First-principles data

[r²SCAN+rVV10] a-(In2O3)0.83(Al2O3)0.057(SiO2)0.113 (remark: a learned potential made the glass): ε_∞ = 4.28, static relative permittivity = 14.7